Computed values

When OsLiO3 (R-3c) is calculated with DFT-r2SCAN, the average partial charge on lithium by Bader partitioning is 0.91 e, the average partial charge on osmium by Bader partitioning is 2.39 e and the average partial charge on oxygen by Bader partitioning is -1.10 e.
We ran DFT-r2SCAN on Mg14AlSn (Amm2) and found that its (ρλ)_max (worst transport axis) is 13.7 ×10⁻¹⁶ Ω m².
When Ga2Rh4Mg5 (P-1) is calculated with DFT-r2SCAN, the real part of the dielectric function at 633 nm is -1.9 and the imaginary part of the dielectric function at 633 nm is 18.
When Ba2NiCu (R3m) is calculated with r2SCAN+rVV10, the C11 is 42.6 GPa, the C12 is 15.3 GPa, the C13 is 6.7 GPa, the C33 is 27.5 GPa, the C44 is 1.5 GPa and the C14 is 0.9 GPa.